First-principles data

Crystal	Symmetry	System	Method	Remark	Result
amorphous InGaZnO₄ cooled from the melt at 270 K/ps	-	Ga atom (neighbours O at 1.84, 1.86, 2.01 and 2.13 Å; H at 1.65 Å; nearest metal Zn at 3.00 Å; 1.65 Å from the defect) at an O vacancy holding two H (charge +2; as one H on metal and a hydroxyl; the missing O was bonded to 2 In, 1 Ga and 1 Zn; nearest metals Ga at 1.7 Å, Zn at 2.2 Å, In at 2.3 Å, In at 2.3 Å and In at 3.7 Å)	HSE06 on r2SCAN geometries	such values missed their lab check; a learned potential made the glass	nuclear quadrupole coupling constant C_Q of ⁷¹Ga -20.1 MHz; EFG asymmetry parameter η 0.61
4H-SiC	P63mc	interstitial F next to interstitial O, 4H polytype, charge 0, spin 1/2, about Cs symmetry, nucleus: Si with 1 O at 1.76 Å and 4 C at 1.83 to 2.22 Å, 2.22 Å from the atom with the most spin	hybrid DFT (HSE06)	this charge is never the stable one; the isotropic part lacks core polarization	eigenvalue of A(²⁹Si) closest to zero 19.9 MHz; intermediate-magnitude principal value of the ²⁹Si hyperfine tensor 23.7 MHz; ²⁹Si principal hyperfine coupling constant of largest magnitude 27.0 MHz
amorphous In-Ga-Zn oxide (In:Ga:Zn = 2:2:1)	-	14 Zn atoms, defect-free, quenched sample 5	DFT (r2SCAN)	not checked against measurements; a learned potential made the glass	site-to-site standard deviation of the initial-state zinc 1s core-level shift 0.39 eV; most negative Zn 1s core-level binding-energy shift from the average (initial-state approximation) -0.81 eV; maximum initial-state Zn 1s CLS (site BE minus the atoms' mean BE) 0.72 eV
loss of the CH₃C(CH)C(CH₂)CH₃ ligand from adsorbed Ru(CH₃C(CH)C(CH₂)CH₃)(CO)₃, giving Ru(CO)₃* + CH₃C(CH)C(CH₂)CH₃*, on Ru(101̄1)	-	-	r2SCAN+rVV10//rev-vdW-DF2	the same calculation in rev-vdW-DF2 missed its lab check	activation energy from the adsorbed reactant 0.19 eV
clean copper (111) surface	-	reaction C11H19O2* + H2 → Hthd + H* at a full inhibitor layer of 2,2,6,6-tetramethyl-3,5-heptanedione (enol) (bound by Hthd → C11H19O2* + ½ H2; 1.3 per nm²), in-plane cell area 1.48 nm², pressure of the gas 10 Pa	transition-state theory on r2SCAN+rVV10	this method missed its lab check on layers' densities and losses	log10 of the net turnover frequency in s⁻¹ at 150 °C, neglecting competing reactions -2.2; log10 of the net turnover frequency in s⁻¹ at 250 °C, neglecting competing reactions -1.3; log10 of the net turnover frequency in s⁻¹ at 350 °C, neglecting competing reactions -0.6; log10 of the net turnover frequency in s⁻¹ at 450 °C, neglecting competing reactions -0.1
one Cl atom on free-standing pristine hexagonal bilayer SiO2	-	-	r2SCAN+rVV10	r2SCAN+rVV10 missed the one such barrier measured; the atom probably desorbs more easily than it passes	penetration barrier through the sheet from the landing site 0.61 eV; barrier to pass through the sheet from its deepest site 0.79 eV
a-SiO₂ surface at a coverage of 4.1 OH/nm²	-	band of the O-H stretch of weakly hydrogen-bonded OH bonded to Si (one mode per cell) at the reacting site after the step O-H* + SiHCl3 → O-SiHCl2* + HCl, cell area 1.5 nm²	DFT-PBEsol	not checked against measurements; one small patch, and a learned potential made the glass; the product may have lower forms	infrared intensity per cell for polarization perpendicular to the surface 41 km/mol
aqueous conversion of [Ti(C4H3O6)(OH)3(H2O)]²⁻ (octahedral, singlet, ligand bound by 1 alcohol O and 1 carboxyl O, protonated at alcohol O) to [Ti(C4H3O6)(OH)3]²⁻ (octahedral, singlet, ligand bound by 1 alcohol O and 2 carboxyl O, protonated at alcohol O)	-	balanced by liquid water; ligand, in any protonation state: L-tartrate	ωB97M-V/SMD//B3LYP-D4 with 12 explicit outer waters and a learned potential's vibrations	not checked against measurements; unsure by about 10 kJ/mol	standard ΔG at 25 °C 6.0 kJ mol⁻¹